Within HSE06 + SOC, the Sn₀.₁₂₅Ge₀.₈₇₅/Ge heterojunction grown on Ge(001) (remark: the electron barrier from the first layer into the second missed its lab check) is found to have an electron barrier from the first layer into the second of 0.028 eV, a hole barrier from the first layer into the second of 0.226 eV and a calculated first layer's gap of 0.461 eV. the Al₀.₃₁₂₅Ga₀.₆₈₇₅P₀.₈₁₂₅Sb₀.₁₈₇₅/GaAs heterojunction grown on GaAs(001) was studied in HSE06 + SOC (remark: the electron barrier from the first layer into the second and hole barrier from the first layer into the second missed their lab checks), where its electron barrier from the first layer into the second equals -0.140 eV. the Ga₀.₈₇₅In₀.₁₂₅N/Al₀.₆₂₅In₀.₃₇₅N heterojunction grown on GaN(0001) was studied in HSE06 + SOC (remark: the electron barrier from the first layer into the second missed its lab check), where its electron barrier from the first layer into the second equals -0.092 eV. Within HSE06 + SOC, the Al₀.₅₆₂₅In₀.₄₃₇₅P/Ga₀.₁₈₇₅Al₀.₈₁₂₅As heterojunction grown on GaAs(001) is found to have an electron barrier from the first layer into the second of 0.070 eV. Within HSE06 + SOC, the Ga₀.₃₁₂₅Al₀.₆₈₇₅As/In₀.₁₈₇₅Al₀.₈₁₂₅As₀.₁₈₇₅P₀.₈₁₂₅ heterojunction grown on GaAs(001) is found to have an electron barrier from the first layer into the second of -0.322 eV. In0.25Al0.5625Ga0.1875N/GaN on GaN(0001) was studied in HSE06 + SOC (remark: the electron barrier from the first layer into the second missed its lab check), where its electron barrier from the first layer into the second equals 0.150 eV. the Ga₀.₃₇₅Al₀.₆₂₅As/In₀.₂₅Al₀.₇₅As₀.₃₇₅P₀.₆₂₅ heterojunction grown on GaAs(001) was studied in HSE06 + SOC, where its electron barrier from the first layer into the second equals -0.222 eV. the AlAs/GaSb₀.₃₁₂₅P₀.₆₈₇₅ heterojunction grown on GaAs(001) was studied in HSE06 + SOC (remark: the electron barrier from the first layer into the second and hole barrier from the first layer into the second missed their lab checks), where its electron barrier from the first layer into the second equals 0.279 eV. Within HSE06 + SOC, the Al0.625In0.375N/Ga0.625In0.375N heterojunction grown on Ga0.625In0.375N(0001) (remark: the electron barrier from the first layer into the second missed its lab check) is found to have an electron barrier from the first layer into the second of -0.507 eV. the Ga₀.₃₁₂₅In₀.₆₈₇₅As/GaSb₀.₅As₀.₅ heterojunction grown on InAs₀.₂₅P₀.₇₅(001) was studied in HSE06 + SOC, where its electron barrier from the first layer into the second equals 0.466 eV and its calculated second layer's gap equals 0.580 eV. Within HSE06 + SOC, the In₀.₆₂₅Ga₀.₃₇₅As₀.₈₇₅Sb₀.₁₂₅/Al₀.₆₂₅Ga₀.₃₇₅As₀.₈₁₂₅Sb₀.₁₈₇₅ heterojunction grown on InP(001) is found to have an electron barrier from the first layer into the second of 0.906 eV and a calculated second layer's gap of 1.528 eV. Within HSE06 + SOC, the GaSb/In₀.₀₆₂₅Al₀.₉₃₇₅P₀.₁₂₅Sb₀.₈₇₅ heterojunction grown on GaSb(001) (remark: the electron barrier from the first layer into the second and hole barrier from the first layer into the second missed their lab checks) is found to have an electron barrier from the first layer into the second of 0.379 eV. the Al₀.₅In₀.₅P/AlAs heterojunction grown on GaAs(110) was studied in HSE06 + SOC, where its electron barrier from the first layer into the second equals -0.072 eV. the In₀.₈₇₅Al₀.₁₂₅P₀.₃₁₂₅Sb₀.₆₈₇₅/Al₀.₆₂₅In₀.₃₇₅Sb heterojunction grown on In₀.₄₃₇₅Al₀.₅₆₂₅Sb(001) was studied in HSE06 + SOC, where its electron barrier from the first layer into the second equals 0.740 eV and its calculated first layer's gap equals 0.387 eV. Within HSE06 + SOC, the Ga₀.₁₈₇₅Al₀.₈₁₂₅As/GaSb₀.₃₁₂₅P₀.₆₈₇₅ heterojunction grown on GaAs(001) (remark: the electron barrier from the first layer into the second and hole barrier from the first layer into the second missed their lab checks) is found to have an electron barrier from the first layer into the second of 0.174 eV. Al0.75Ga0.25As/GaP0.6875Sb0.3125 on GaAs(001) was studied in HSE06 + SOC (remark: the electron barrier from the first layer into the second and hole barrier from the first layer into the second missed their lab checks), where its electron barrier from the first layer into the second equals 0.139 eV.